Zr5NO2 (space group C2/c), (110) facet, film 9.8 angstroms in thickness
functional: DFT (PBEsol)
surface energy: 1.82 J/m2

La3Ag3In (space group P-1), (001) facet, film 14.6 angstroms in thickness
functional: DFT (PBEsol)
surface energy: 0.86 J/m2

NbMnCoGa (space group F-43m), (110) facet, film 4.2 angstroms in thickness
functional: PBEsol+SOC
surface energy: 2.25 J/m2

WPtCu (space group P4/nmm), (100) facet, film 6.9 angstroms in thickness
functional: DFT (PBEsol)
surface energy: 2.81 J/m2

K2Pt (space group Fm-3m), (110) facet, film 10.6 angstroms in thickness
functional: PET-MAD-S 1.6 (machine-learned potential)
surface energy: 0.29 J/m2

MgTe (space group Pmmn), (010) facet, film 21.0 angstroms in thickness
functional: DFT-LDA
remark: doubtful: it includes the strain energy of another functional's geometry
surface energy: 0.31 J/m2

SrRh2Zn2 (space group I4/mmm), (100) facet, film 4.3 angstroms in thickness
functional: r2SCAN+D3(BJ)-ATM
surface energy: 1.29 J/m2

Mg3Y3RhPd2 (space group P-62m), (10-10) facet, film 19.0 angstroms in thickness
functional: optPBE-vdW
remark: doubtful: it includes the strain energy of another functional's geometry
surface energy: 1.18 J/m2